Simulation summary

With HSE06, we obtain for Ba2CrTaSO5 [#107] (remark: not the ground state) a calculated E_gap of 2.5 eV.
With r2SCAN, we obtain for Hf4SnPN2 [#187] a calculated E_gap of 0.0 eV.
Calculations on Cs2Pb2O3 [#166] with r2SCAN yield an E_f of -1.4 eV atom⁻¹.
Calculations on TeO3 [R-3c] (-3% biaxial strain in the (11-20) plane) with r2SCAN0+SOC yield a calculated minimum direct energy gap of 4.553 eV.
With LDA, we obtain for CsKMg2As2 [#99] a volume of 27 A^3/atom.
With PBEsol, we obtain for Sc4PAs3 [Cmmm] (+3% uniaxial strain along [010]) a volume of 20 A^3/atom.
Calculations on 21R-carborundum (+3.6% uniaxial deformation along [1-100]) with HSE06 yield a calculated E_gap of 2.5 eV. In the lab, unstrained SiC (21R, R3m) shows a band gap of 2.85 eV (4 K).
With LDA, we obtain for B2NP [#122] a calculated minimum direct energy gap of 2.253 eV.
Calculations on Hf5BN4 [#87] (P = 1.5 GPa) with HSEsol yield a calculated E_gap of 0.0 eV.
With r2SCAN, we obtain for dihafnium selenide (Hf2Se) [#194] (remark: without LO-TO splitting) an ω_max(Γ) of 214 cm⁻¹.
With HSE06, we obtain for α′-Ag3In [Pm-3m] (+1% uniaxial strain along [111], other dimensions held) a calculated E_gap of 0.0 eV.
With r2SCAN+D3(BJ), we obtain for PtPO2F6 [Cmmm] a lowest Γ-point phonon frequency excluding acoustic modes (imaginary reported as negative) of -438.7 cm⁻¹.